[r2SCAN-L] CdHg6SeTeS5 (Cm, No. 8) (remark: doubtful: it includes the strain energy of another functional's geometry): CdHg6SeTe6–CdHg6SeS6 mixing energy (Imm2 endmembers as reference) = 5.400 meV atom⁻¹
[LDA] CdHg6SeTe4S2 (Cm, No. 8) (remark: doubtful: it includes the strain energy of another functional's geometry): CdHg6SeTe6–CdHg6SeS6 mixing energy (Imm2 endmembers as reference) = 10.27 meV atom⁻¹